Q: What does HSE06 give for KBiTi2O6 in R3?
A: The ΔH_f is -2.46 eV atom⁻¹.

Task: estimate the PBEsol result for β-MgAgSb in P4/nmm.
Answer: intrinsic resistivity at 300 K 52.0 uOhm cm

Task: estimate the r2SCAN result for Na₄Mg₅Se₅Cl₄ in Pmmn.
Answer: high-frequency dielectric constant 4.01, lowest zone-center optical phonon frequency 22 1/cm and max. Gamma-point phonon frequency (incl. LO/TO splitting) 310 1/cm

Task: estimate the a learned potential, which relaxed it where DFT didn't result for Hf₃Nb₂SiSb₃ in P6₃/mcm.
Answer: MLIP-relaxed volume 19.25 Å^3/atom, formation energy (MLIP relaxation, no DFT) -0.586 eV atom⁻¹ and MLIP E_hull (MLIP-relaxed structure) 115 meV atom⁻¹